First-principles data

crystal	symmetry	system	theory	remark	result
the gas-phase abstraction SiH3N(CH3)2 + NH2 → SiH2N(CH3)2 + NH3	-	-	ωB97X-D3(BJ)	-	activation entropy at 298 K and 1 bar (from separated reactants, doublet path) -130.4 J/(mol K); zero-point contribution to the activation enthalpy (from separated reactants, doublet path) 1.8 kJ/mol
dissociation of adsorbed Al(C2H5)3Cl into adsorbed Al(C2H5)3 and an adsorbed Cl atom on Al-terminated γ-TiAl(110)	-	-	rev-vdW-DF2	this method puts whole depositions too far uphill	reaction energy (each species adsorbed separately) -0.02 eV
hydroxylated monoclinic HfO2(-111) slab carrying 2.3 bridging and 2.3 terminal OH groups per square nanometer	-	band of the skeletal bend at Mo bonded to five C and O (mixed with the skeletal bend at O bonded to C and Hf; skeletal bend at C bonded to Mo and O; the 3rd highest in wavenumber of 3 such; one mode per cell) at the reacting site after the step Mo(CO)6 → Mo(CO)5* + CO, 1.3 nm² cell	r²SCAN+rVV10	the product may have lower forms	share of the named motion in the band 34 %
CH3CH(CH3)NCHCNC(CH3)CH3/Ni(111)	-	-	optB88-vdW//rev-vdW-DF2	the same calculation in rev-vdW-DF2 missed its lab check	formation energy (against CH4(g), NH3(g) and H2(g)) 6.21 eV
Cu	Fm-3m	(111) surface plane, 16.5 Å slab, relaxed in the 1×1 cell, cut between atomic planes 2.06 Å apart, for the outermost Cu atom	r2SCAN	-	outward displacement from the bulk site -0.04 Å; lateral displacement from the bulk site 0.00 Å; Bader charge -0.03 e; shortest Cu-Cu distance 2.511 Å
pristine W(110) surface	-	reaction Br* + H* → HBr (ligand's removal by adsorbed hydrogen; following HBr → Br* + H*), 1.13 nm² cell	RPBE//r²SCAN+rVV10	not checked against measurements	reaction energy (to the separated products) 2.28 eV
the aqueous cleavage of the Si-Si bond of Si(OH)2F-SiH3 (a cluster model of silicon) by HF2⁻	-	3 further explicit waters, etchant at 1 mol/L, associative path	ωB97M-V/SMD//B3LYP-D4	this method missed its lab check; in ωB97M-V/SMD it lies below a neighboring minimum, so is no barrier from that side	Gibbs energy of the third transition state relative to the separated reactants (H transfer, 25 °C) 36.4 kJ/mol
free pair of neutral chromium and strontium atoms	-	lowest electronic state found, relative to the separate atoms	scalar-relativistic ωB97M-V	not checked against measurements	interaction energy (0.6 Å apart) 871.7 eV; interaction energy (0.7 Å apart) 519.1 eV; interaction energy (0.8 Å apart) 310.7 eV; interaction energy (0.9 Å apart) 188.8 eV; interaction energy (1 Å apart) 120.2 eV; interaction energy (1.1 Å apart) 76.79 eV
c-BAs	-	interstitial Si atom (Si_{i}), charge +2, no free-carrier scattering, 1e20 defects/cm³, 300 K, relaxation-time approximation	r²SCAN + T-matrix and Boltzmann transport	this method missed its lab check on dopants that give free carriers	phonon frequency (below which 50% of the heat is carried) 2.1 THz; phonon mean free path (below which 50% of the heat is carried) 860 nm
amorphous SiO2 with 4.1 F per nm²	-	surface O atom (bonded to 2 Si; 2.7 Å below the surface's top heavy atom; one of 14 alike)	r²SCAN ΔSCF on r²SCAN+rVV10 geometries	its lab check passed, but had no case like this; one small patch, and a learned potential made the glass; the surface is metastable, as it has a lower form	core-level O 1s binding energy (from the vacuum level, calibrated to one measured line) 538.83 eV; core-level O 1s binding-energy shift (relative to the substrate's own line) 0.02 eV; initial-state part of the O 1s shift (relative to the substrate's own line) 0.00 eV; final-state (screening) part of the O 1s shift (relative to the substrate's own line) 0.02 eV
free pair of neutral helium and lead atoms	-	lowest electronic state found, classical scattering by the repulsive part of the potential, by centre-of-mass energy	scalar-relativistic Hartree-Fock	not checked against measurements	momentum-transfer cross section (at 100 eV) 2.00 Å²; momentum-transfer cross section (at 300 eV) 1.01 Å²; momentum-transfer cross section (at 1000 eV) 0.430 Å²; momentum-transfer cross section (at 3000 eV) 0.170 Å²
hydroxylated monoclinic ZrO2(001), with 7.5 bridging OH per nm²	-	reaction O-H* + Hf(NEtMe)4 → O-Hf(NEtMe)3* + HNEtMe (first ligand exchange), 1.07 nm² cell	rev-vdW-DF2//r²SCAN+rVV10	not checked against measurements	adsorption energy before reaction (negative if bound) -1.89 eV; reaction energy (from the separated reactants to the separated products) -1.29 eV; reaction energy (from the separated reactants to the separated products, at the best site found) -2.38 eV; reaction energy (from the separated reactants to the adsorbed products, before desorption) -2.14 eV; desorption energy of the gaseous product 0.85 eV
4H-SiC	-	substitutional N impurity at the C site complexed with a Si vacancy defect (N_{C}–Vac_{Si}), 4H polytype, charge -1, Cs symmetry, atom: the defect's N, with 3 Si as neighbours	PBEsol at r²SCAN's lattice	-	single-atom (Einstein) wavenumber (stiffest axis, with all other atoms held) 753 cm-1
amorphous InGaZnO4 cooled from the melt at 3 K/ps	-	O atom (bonded to 1 In and 4 Zn at 1.96 to 2.40 Å), defect-free, quenched sample 5	LAK on r²SCAN geometries	such values missed their lab check; a learned potential made the glass	quadrupole coupling C_Q of ¹⁷O -2.02 MHz
reaction of [Co(NH3)2(H2O)4]²⁺ with NH3 in water to give [Co(NH3)3(H2O)3]²⁺ and H2O	-	-	PBE0-D3(BJ)/SMD//B3LYP-D4 with 12 explicit outer waters	the same calculation in ωB97M-V/SMD missed its lab check; the method's mean absolute error on like measurements is 2.2 log units	log10 of the binding constant at 25 °C 2.3
Al-doped antipolar orthorhombic Pbca ZrO2 with 6.25% Al on the cation sites and 1.56% charge-compensating O vacancies on the O sites	-	clamped to the polar phase's (001) plane at +2% biaxial strain, in its own lowest orientation, one quasi-random Zr30Al2O63 cell	HSE06 on r²SCAN+rVV10 geometries	not checked against measurements; the polar phase is strongly distorted	energy relative to the polar Pca21 film 19.7 meV per formula unit